formula  symmetry  system  experiment  functional  remark  result
HfTiC2  P4/mmm  -  -  PET-MAD-S 1.6 (machine-learned potential)  -  modulus of rigidity (Hill average) 176.6 GPa; modulus of elasticity (Hill average) 418.7 GPa; max. Γ phonon freq. (computed cell) 717.4 1/cm
Ta3Nb3C2N4  Pmm2  1 + 1 superlattice  -  PET-OMat-S (machine-learned potential)  -  modulus of rigidity (Hill average) 193.9 GPa; modulus of elasticity (Hill average) 481.3 GPa; Voigt-Reuss-Hill Poisson ratio ν_VRH 0.241; longitudinal sound velocity v_l (polycrystalline) 7.150 km s⁻¹; isotropic aggregate V_S 4.178 km s⁻¹; Debye temperature derived from elastic moduli 616.0 K
IrPtCo2Si4  Pm  1 + 1 superlattice  -  MACE-MPA-0 (machine-learned potential)  -  modulus of rigidity (Hill average) 85.73 GPa; modulus of elasticity (Hill average) 222.9 GPa; max. Γ phonon freq. (computed cell) 402.0 1/cm
V4C2AsP  P-6m2  periodic 1/1 multilayer  -  PET-OMAD-S (machine-learned potential)  -  modulus of rigidity (Hill average) 132.9 GPa; modulus of elasticity (Hill average) 329.4 GPa; max. Γ phonon freq. (computed cell) 660.5 1/cm; Voigt-Reuss-Hill Poisson ratio ν_VRH 0.239; longitudinal sound velocity v_l (polycrystalline) 7.901 km s⁻¹; isotropic aggregate V_S 4.626 km s⁻¹
Cu2TlInSe2S2  P-4  periodic 2/2 multilayer  -  PET-OMat-S (machine-learned potential)  -  modulus of rigidity (Hill average) 20.88 GPa; modulus of elasticity (Hill average) 55.40 GPa; Voigt-Reuss-Hill Poisson ratio ν_VRH 0.327; longitudinal sound velocity v_l (polycrystalline) 3.754 km s⁻¹; isotropic aggregate V_S 1.904 km s⁻¹; Debye temperature derived from elastic moduli 220.0 K
TiWO4  P-421m  2 + 2 superlattice  -  SevenNet-0 (machine-learned potential)  doubtful: it relaxed to a cell whose proportions differ from the given one's by over 8%  modulus of rigidity (Hill average) 60.35 GPa; modulus of elasticity (Hill average) 163.8 GPa; Voigt-Reuss-Hill Poisson ratio ν_VRH 0.357; longitudinal sound velocity v_l (polycrystalline) 6.197 km s⁻¹; isotropic aggregate V_S 2.923 km s⁻¹; Debye temperature derived from elastic moduli 432.8 K
WSeS  P-6m2  2 + 2 superlattice  -  GFN1-xTB (tight binding)  -  modulus of rigidity (Hill average) 39.55 GPa; modulus of elasticity (Hill average) 97.12 GPa; Voigt-Reuss-Hill Poisson ratio ν_VRH 0.228
Cs4PdPtC4  P-3m1  periodic 1/1 multilayer  -  PET-MAD-S 1.6 (machine-learned potential)  -  modulus of rigidity (Hill average) 11.58 GPa; modulus of elasticity (Hill average) 31.17 GPa; C11 35.36 GPa; C12 19.02 GPa; C13 10.49 GPa; C33 223.0 GPa
MnCoAs2P2  P2  periodic 2/2 multilayer  -  SevenNet-0 (machine-learned potential)  doubtful: it relaxed to a cell whose proportions differ from the given one's by over 8%  modulus of rigidity (Hill average) 37.32 GPa; modulus of elasticity (Hill average) 102.6 GPa; Voigt-Reuss-Hill Poisson ratio ν_VRH 0.374; longitudinal sound velocity v_l (polycrystalline) 5.468 km s⁻¹; isotropic aggregate V_S 2.449 km s⁻¹; Debye temperature derived from elastic moduli 337.4 K
Hf2Zr2CN3  Cm  4 + 4 superlattice  -  PET-OMAD-S (machine-learned potential)  -  modulus of rigidity (Hill average) 150.5 GPa; modulus of elasticity (Hill average) 373.9 GPa; Voigt-Reuss-Hill Poisson ratio ν_VRH 0.242; longitudinal sound velocity v_l (polycrystalline) 6.509 km s⁻¹; isotropic aggregate V_S 3.796 km s⁻¹; Debye temperature derived from elastic moduli 550.7 K
AlSb (aluminum antimonide)  -  -  shear modulus = 32.5 GPa (isotropic average), Young's modulus = 83 GPa (polycrystal, 298 K), C11 = 89.39 GPa (sphalerite, 300 K, ultrasonic wave propagation), C12 = 43.41 GPa (zinc blende, 300 K), C44 = 41.5 GPa (300 K)  LDA  -  modulus of rigidity (Hill average) 32.24 GPa; modulus of elasticity (Hill average) 81.26 GPa; C11 86.82 GPa; C12 41.41 GPa; C44 40.77 GPa
Ga2SbAs  P-4m2  periodic 2/2 multilayer  -  PET-OMAD-S (machine-learned potential)  -  modulus of rigidity (Hill average) 30.59 GPa; modulus of elasticity (Hill average) 77.48 GPa; Voigt-Reuss-Hill Poisson ratio ν_VRH 0.266; Vickers hardness (empirical model) 4.619 GPa; longitudinal sound velocity v_l (polycrystalline) 4.191 km s⁻¹; isotropic aggregate V_S 2.365 km s⁻¹